DFT results

WC gives Ni substituting for Nb (Ni_Nb) (3-fold site) in Ba5 Nb4 O15 (space group P-3m1, #164) (sublattice concentration 1/4) a total spin magnetic moment of the cell of 1 Bohr magnetons and a maximum spin magnetic moment on a single atom of 0.312 Bohr magnetons. DFT (r2SCAN) gives a neutral Sb vacancy in Ba2AgSbO6 (space group I4/m) (50-atom cell) a total spin magnetic moment of the cell of 3 Bohr magnetons and a maximum spin magnetic moment on a single atom of 0.605 Bohr magnetons. DFT (PBEsol) predicts that Ga substituting for Nb (Ga_Nb) in B-niobium pentoxide (sublattice concentration 1/8) has a total spin magnetic moment of the cell of 2 Bohr magnetons and a maximum spin magnetic moment on a single atom of 0.678 Bohr magnetons. DFT (PBEsol) gives a neutral F vacancy (V_F) in Cu1 F6 Li1 Sr1 (space group P312, #149) (27-atom host supercell) a total spin magnetic moment of the cell of 5 Bohr magnetons and a maximum spin magnetic moment on a single atom of 1.117 Bohr magnetons. DFT (r2SCAN) predicts that Ir substituting for Hg (Ir_Hg) in hexagonal mercuric oxide (8.33% Ir-doped) has a total spin magnetic moment of the cell of 1.042 Bohr magnetons and a maximum spin magnetic moment on a single atom of 0.604 Bohr magnetons. r²SCAN+D3(BJ) predicts that a neutral Zn vacancy (V_Zn) (site 1 of 4) in Cd1 Mg2 O7 Zn4 (space group R3m, #160) (42-atom host supercell) has a total spin magnetic moment of the cell of 2 Bohr magnetons and a maximum spin magnetic moment on a single atom of 0.413 Bohr magnetons. r²SCAN+rVV10 predicts that V substituting for Ta in TaO2 (space group I41/a) (1 in 8) (remark: doubtful: the moment doesn't fit the electron count, so bands are partly filled on this k-mesh) has a total spin magnetic moment of the cell of 2.907 Bohr magnetons and a maximum spin magnetic moment on a single atom of 2.163 Bohr magnetons. PBEsol+D3(BJ) gives Ag substituting for Ca (Ag_Ca) in Ba1 Ca2 Mg1 O8 Si2 (space group P-3, #147) (sublattice concentration 1/6) a total spin magnetic moment of the cell of 0.998 Bohr magnetons and a maximum spin magnetic moment on a single atom of 0.341 Bohr magnetons.